{"formula": "O10 Sr4 Ti3", "sg": "I4/mmm, No. 139", "xc": "r2SCAN", "electron effective mass for density of states calculations [m₀]": 1.6, "electron effective density of states (Nc) at room temperature [cm⁻³]": 5e+19, "energy separation to the next conduction band [eV]": 0.01, "hole effective mass mh* [m₀]": 2.5, "hole density-of-states effective mass [m₀]": 4.1, "effective density of states for holes at room temperature [cm⁻³]": 2.1e+20}
{"formula": "Sn3As2S6", "sg": "P-3", "xc": "r2SCAN+rVV10", "electron effective mass for density of states calculations [m₀]": 3.1, "electron effective density of states (Nc) at room temperature [cm⁻³]": 1.4e+20, "energy separation to the next conduction band [eV]": 0.00, "hole effective mass mh* [m₀]": 0.26, "hole density-of-states effective mass [m₀]": 0.25, "effective density of states for holes at room temperature [cm⁻³]": 3.2e+18}
{"formula": "As6 In2 Sr5", "sg": "Pbam, No. 55", "xc": "r2SCAN+rVV10", "electron effective mass for density of states calculations [m₀]": 0.57, "electron effective density of states (Nc) at room temperature [cm⁻³]": 1.1e+19, "energy separation to the next conduction band [eV]": 0.00, "hole effective mass mh* [m₀]": 0.52, "hole density-of-states effective mass [m₀]": 1.7, "effective density of states for holes at room temperature [cm⁻³]": 5.6e+19}
{"formula": "CoAsO2Cl", "sg": "P21/m", "xc": "r2SCAN+U", "electron effective mass for density of states calculations [m₀]": 21, "electron effective density of states (Nc) at room temperature [cm⁻³]": 2.4e+21, "energy difference from the first conduction band to the next with the same spin [eV]": 0.00, "hole effective mass mh* [m₀]": 2.0, "hole density-of-states effective mass [m₀]": 3.1, "effective density of states for holes at room temperature [cm⁻³]": 1.4e+20}
{"formula": "Cu3 P1 S1 Se3", "sg": "Cm, No. 8", "xc": "r2SCAN", "electron effective mass for density of states calculations [m₀]": 0.43, "electron effective density of states (Nc) at room temperature [cm⁻³]": 7e+18, "energy separation to the next conduction band [eV]": 0.83, "hole effective mass mh* [m₀]": 0.56, "hole density-of-states effective mass [m₀]": 1.2, "effective density of states for holes at room temperature [cm⁻³]": 3.2e+19}
{"formula": "Br6 C1 Cs1 La3", "sg": "C2/m, No. 12", "xc": "r2SCAN+rVV10", "electron effective mass for density of states calculations [m₀]": 5.9, "electron effective density of states (Nc) at room temperature [cm⁻³]": 3.6e+20, "energy separation to the next conduction band [eV]": 0.00, "hole effective mass mh* [m₀]": 0.52, "hole density-of-states effective mass [m₀]": 1.4, "effective density of states for holes at room temperature [cm⁻³]": 4e+19}
{"formula": "Bi3 Ca3 Dy1", "sg": "Cc, No. 9", "xc": "r2SCAN+rVV10", "electron effective mass for density of states calculations [m₀]": 3.1, "electron effective density of states (Nc) at room temperature [cm⁻³]": 1.4e+20, "energy separation to the next conduction band [eV]": 0.00, "hole effective mass mh* [m₀]": 0.25, "hole density-of-states effective mass [m₀]": 0.31, "effective density of states for holes at room temperature [cm⁻³]": 4.4e+18}
{"formula": "Bi1 K3 O6 Y2", "sg": "C2/m, No. 12", "xc": "r2SCAN", "electron effective mass for density of states calculations [m₀]": 6.0, "electron effective density of states (Nc) at room temperature [cm⁻³]": 3.7e+20, "energy separation to the next conduction band [eV]": 0.91, "hole effective mass mh* [m₀]": 3.9, "hole density-of-states effective mass [m₀]": 10, "effective density of states for holes at room temperature [cm⁻³]": 8.4e+20}